Computed values

At the transition-state theory on HSE06-D3(BJ)//r2SCAN+rVV10 level, the etch step (*Si)SiH3 + H2O(g) → *SiH + SiH3(OH)(g) (H2O breaking the last Si-Si back bond) on Si(111) with one H bonded to every outermost Si atom (1.15 nm² cell) (remark: r2SCAN+rVV10 missed its lab check on barriers) shows a log10 of the rate of crossing the barrier in s⁻¹ (from the gas at 1 Torr, per free site, 25 °C) of -20.0, a log10 of the rate of crossing the barrier in s⁻¹ (from the gas at 1 Torr, per free site, 250 °C) of -10.4, a log10 of the rate of crossing the barrier in s⁻¹ (from the gas at 1 Torr, per free site, 600 °C) of -5.3 and a log10 of the rate constant of crossing the barrier in s⁻¹ (from the adsorbed state, 25 °C) of -13.4. According to transition-state theory on rev-vdW-DF2//r2SCAN+rVV10, the etch step (*CH2)(*O)2SiF + H(g) → (*O)2SiF• + *CH3 (H• breaking the Si-C back bond, from the C side; CH2 in place of one of the site's O neighbours) on SiO₂(101) (α-cristobalite) with a surface hydroxyl density of 4.9 nm⁻² in the form of single silanols (1.63 nm² cell) (remark: r2SCAN+rVV10 missed its lab check on barriers; semilocal DFT tends to lower or remove radicals' barriers) has a log10 of the rate of crossing the barrier in s⁻¹ (from the gas at 1 Torr, per free site, 25 °C) of -13.3, a log10 of the rate of crossing the barrier in s⁻¹ (from the gas at 1 Torr, per free site, 250 °C) of -5.4 and a log10 of the rate of crossing the barrier in s⁻¹ (from the gas at 1 Torr, per free site, 600 °C) of -1.3. At the transition-state theory on RPBE//r2SCAN+rVV10 level, the reaction SiH3Cl(g) → SiH2Cl* + H* (dissociative adsorption) at the two atoms of one dimer (bare Ge and bare Ge) on H-terminated Ge(001)-(2×1) except at the reaction site (2.56 nm² cell) (remark: r2SCAN+rVV10 missed its lab check on barriers) shows a log10 of the rate of crossing the barrier in s⁻¹ (from the gas at 1 Torr, per free site, 300 °C) of -3.7, a log10 of the rate of crossing the barrier in s⁻¹ (from the gas at 1 Torr, per free site, 400 °C) of -2.8 and a log10 of the rate of crossing the barrier in s⁻¹ (from the gas at 1 Torr, per free site, 500 °C) of -2.2. At the transition-state theory on RPBE//r2SCAN+rVV10 level, the etch step (*Ge)2(*SiH)GeH + HF(g) → (*Ge)2GeHF + *SiH2 (HF breaking the Ge-Si dimer bond) on Si₀.₅Ge₀.₅(100)-(2×1) with one H per dimer atom (1.22 nm² cell) (remark: r2SCAN+rVV10 missed its lab check on barriers; one random arrangement of the alloy) shows a log10 of the rate of crossing the barrier in s⁻¹ (from the gas at 1 Torr, per free site, 25 °C) of -21.2, a log10 of the rate of crossing the barrier in s⁻¹ (from the gas at 1 Torr, per free site, 250 °C) of -10.6 and a log10 of the rate of crossing the barrier in s⁻¹ (from the gas at 1 Torr, per free site, 600 °C) of -4.9.